| formula | symmetry | case | method | remark | result | observed |
|---|---|---|---|---|---|---|
| In₆Ir | P4/mmm, tetragonal | -1.5% (110) biaxial strain | PET-MAD-S 1.6 (machine-learned potential) | - | volume 23.5 Å³ per atom | - |
| AuMoZr₂ | Fm3̄m, cubic | +3% (001) biaxial strain, out-of-plane dimension fixed | PET-OMat-S (machine-learned potential) | - | energy relative to the unstrained cell 31.69 meV/atom; mean in-plane stress, positive in tension 8.250 GPa | - |
| Pd₂Pt | Cmcm, orthorhombic | uniaxial strain ε = -4.5% along [001] | DFT (PBEsol) | without LO-TO splitting | highest zone-center phonon frequency 228 cm⁻¹ | - |
| AgBGeO₄ | I4̄, tetragonal | - | HSE06 hybrid DFT | - | theoretical smallest direct gap 4.205 eV | - |
| O₅Ta₂ | Pmmn, orthorhombic | -2% (001) biaxial strain | HSE03 | - | theoretical band gap 3.96 eV | unstrained O5Ta2 (phase not stated): band gap = 4.2 eV (300 K) |
| Yb4Sb2O | I4/mmm | - | DFT (PBEsol) | without LO-TO splitting | highest zone-center phonon frequency 355 cm⁻¹ | - |
| BaSi₂ | P6₃/mmc, hexagonal | - | r²SCAN+SOC | - | formation energy -0.43 eV per atom | BaSi2 (Pnma): formation enthalpy = -36.6 kcal/mol (298 K) |
| ordered Ba₀.₅Sr₀.₅Te | R3m, rhombohedral | - | DFT-LDA | - | theoretical smallest direct gap 2.025 eV | - |
| BeMn₃O₆ | R3, rhombohedral | - | TPSS | doubtful: it includes the strain energy of another functional's geometry | formation energy -1.87 eV per atom | - |
| Pb3WO6 | C2/m | - | HSEsol | - | volume 15.1 Å³ per atom | - |
| CoAg3C6N6 | P-31m | - | rSCAN | doubtful: it includes the strain energy of another functional's geometry | formation energy 0.34 eV per atom | - |
| AgCuSi | P-6m2 | - | r2SCAN meta-GGA | - | volume 14.7 Å³ per atom | - |